DFT results

Bi1 Cl6 Ir1 (space group C2, monoclinic) by r2SCAN+rVV10 => electron occupation of the 6s subshell per bismuth atom 2.0, DOS-weighted average of E − E_VBM over occupied Bi 6s states -10.07 eV, electron occupation of the 6p subshell per bismuth atom 1.8, electron occupation of the 5d subshell per iridium atom 7.4, DOS-weighted average of E − E_VBM over occupied Ir 5d states -2.45 eV, electron occupation of the 3p subshell per chlorine atom 5.3
C15H7F3N2OS (space group P-1) by r2SCAN+rVV10 => electron occupation of the 2p subshell per nitrogen atom 3.5, DOS-weighted average of E − E_VBM over occupied N 2p states -3.22 eV, electron occupation of the 3p subshell per sulfur atom 4.0, DOS-weighted average of E − E_VBM over occupied S 3p states -2.04 eV, electron occupation of the 2p subshell per fluorine atom 5.2, DOS-weighted average of E − E_VBM over occupied F 2p states -5.85 eV
Pd2CuAl3 (space group P-3m1) by r2SCAN => electron occupation of the 4d subshell per palladium atom 9.4, Pd 4d-band center vs. EF (occupied states) -4.41 eV, electron occupation of the 3d subshell per copper atom 9.7, Cu 3d-band center vs. EF (occupied states) -3.98 eV, electron occupation of the 3p subshell per aluminum atom 2.3, Al 3p-band center vs. EF (occupied states) -4.45 eV
Gd2 O12 W3 (space group Pba2, orthorhombic) by r2SCAN => electron occupation of the 2p subshell per oxygen atom 4.8, DOS-weighted average of E − E_VBM over occupied O 2p states -1.91 eV
Cu2 Ga8 Ni1 (space group C2/m, monoclinic) by r2SCAN => electron occupation of the 4p subshell per gallium atom 2.1, Ga 4p-band center vs. EF (occupied states) -4.29 eV
Cu3 Ge4 Na2 O12 (space group P-1, triclinic) by r2SCAN+U => electron occupation of the 2p subshell per oxygen atom 5.1, DOS-weighted average of E − E_VBM over occupied O 2p states -2.96 eV
Cl18 Sc1 Ta6 (space group R-3, rhombohedral) by r2SCAN => electron occupation of the 3d subshell per scandium atom 1.4, electron occupation of the 5d subshell per tantalum atom 3.5, DOS-weighted average of E − E_VBM over occupied Ta 5d states -3.43 eV, electron occupation of the 3p subshell per chlorine atom 5.3, DOS-weighted average of E − E_VBM over occupied Cl 3p states -4.68 eV
Bi1 Fe1 O1 (space group P2/c, monoclinic) by r2SCAN+rVV10 => electron occupation of the 6s subshell per bismuth atom 1.8, Bi 6s-band center vs. EF (occupied states) -10.93 eV, electron occupation of the 6p subshell per bismuth atom 3.1, Bi 6p-band center vs. EF (occupied states) -2.69 eV, electron occupation of the 3d subshell per iron atom 6.2, Fe 3d-band center vs. EF (occupied states) -3.98 eV
Y2Pt3Zn5 (space group Cmc21) by r2SCAN => electron occupation of the 4d subshell per yttrium atom 2.4, Y 4d-band center vs. EF (occupied states) -2.86 eV, electron occupation of the 5d subshell per platinum atom 9.3, Pt 5d-band center vs. EF (occupied states) -3.46 eV, electron occupation of the 3d subshell per zinc atom 10, Zn 3d-band center vs. EF (occupied states) -7.36 eV
As1 Ti2 (space group Pnma, orthorhombic) by r2SCAN => electron occupation of the 3d subshell per titanium atom 3.1, Ti 3d-band center vs. EF (occupied states) -1.48 eV, electron occupation of the 4s subshell per arsenic atom 1.5, As 4s-band center vs. EF (occupied states) -11.95 eV, electron occupation of the 4p subshell per arsenic atom 3.9, As 4p-band center vs. EF (occupied states) -4.12 eV
Ga2 Pt1 Sc3 (space group P4/mmm, tetragonal) by r2SCAN => electron occupation of the 4p subshell per gallium atom 2.4, Ga 4p-band center vs. EF (occupied states) -2.75 eV
Zr2MoPd (space group P4/mmm) by r2SCAN => electron occupation of the 4d subshell per zirconium atom 2.9, Zr 4d-band center vs. EF (occupied states) -2.05 eV, electron occupation of the 4d subshell per molybdenum atom 5.4, Mo 4d-band center vs. EF (occupied states) -1.58 eV, electron occupation of the 4d subshell per palladium atom 9.2, Pd 4d-band center vs. EF (occupied states) -3.75 eV
C₁₄H₁₆FN₅O₃ (space group P-1, triclinic) by r2SCAN+rVV10 => electron occupation of the 2p subshell per nitrogen atom 3.6, DOS-weighted average of E − E_VBM over occupied N 2p states -5.51 eV, electron occupation of the 2p subshell per fluorine atom 5.2, DOS-weighted average of E − E_VBM over occupied F 2p states -6.57 eV
Ga1 La1 Ni1 Rh1 Sb1 (space group P4/nmm, tetragonal) by r2SCAN => electron occupation of the 5s subshell per antimony atom 1.5, Sb 5s-band center vs. EF (occupied states) -10.01 eV, electron occupation of the 5p subshell per antimony atom 3.5, Sb 5p-band center vs. EF (occupied states) -3.53 eV
Br6 Ge1 Tl1 Y1 (space group P312, trigonal) by r2SCAN+rVV10 => electron occupation of the 6s subshell per thallium atom 2.0, DOS-weighted average of E − E_VBM over occupied Tl 6s states -3.66 eV, electron occupation of the 6p subshell per thallium atom 0.8, electron occupation of the 4d subshell per yttrium atom 1.7, electron occupation of the 4s subshell per germanium atom 2.0, DOS-weighted average of E − E_VBM over occupied Ge 4s states -6.01 eV
C₂₀H₁₆Cu₂N₄O₂₁V₈ (space group P-1, triclinic) by r2SCAN+rVV10 => electron occupation of the 2p subshell per nitrogen atom 3.4, DOS-weighted average of E − E_VBM over occupied N 2p states -6.07 eV, electron occupation of the 1s subshell per hydrogen atom 0.7, DOS-weighted average of E − E_VBM over occupied H 1s states -7.07 eV, electron occupation of the 3d subshell per copper atom 9.2, DOS-weighted average of E − E_VBM over occupied Cu 3d states -3.42 eV